Calculated properties

[r2SCAN+rVV10] NiCl2(10-14) with one added NiCl2 unit, reaction Ni* + 2 Cl* + Hacac(g) → NiCl(acac)(g) + HCl(g) at the added Ni atom (originally bonded to 4 Cl), 1.44 nm² surface cell (remark: this method missed its lab check on which materials etch): overall reaction energy per atom removed = 1.15 eV
[LDA] w-GaN:Gd with Gd at 16.7% of cation sites, unstressed, disorder represented by a single Ga40Gd8N48 quasirandom cell (remark: not checked against measurements): static permittivity perpendicular to c (at fixed strain) = 11.06, static permittivity along c (at fixed strain) = 12.90
[HSE06 on r2SCAN geometries] amorphous InGaZnO4, O atom (neighbours Ga at 1.87 Å (which has 4 O), Zn at 1.90 Å (3 O), Zn at 1.99 Å (4 O), In at 2.36 Å (5 O); 2.94 Å from the defect) at an O vacancy (charge +2; the missing O was bonded to 1 Ga and 2 Zn; nearest metals Zn at 2.6 Å, Zn at 2.8 Å, Zn at 2.9 Å, Ga at 2.9 Å and Ga at 3.5 Å) (remark: such values missed their lab check; a learned potential made the glass): quadrupole coupling C_Q of ¹⁷O = 2.24 MHz, field-gradient asymmetry η = 0.44
[r2SCAN+rVV10] amorphous HfO2 with 6.7 OH per nm², reaction BuPO3H2 → PC4H10O3* + H* (BuPO3H2 = butylphosphonic acid), 1.19 nm² cell (remark: one patch of a glass that a learned potential made): length of the new H-O bond in the product = 1.02 Å